First-principles data

Ti2AlC MAX phase [P63/mmc], Ag substituting for Al, 1 in 8 by DFT (r2SCAN) -> substitution energy 1.38 eV